Computed values

- PtTe2, 2D sheet: DFT-LDA calculated VBM–CBM gap 0.66 eV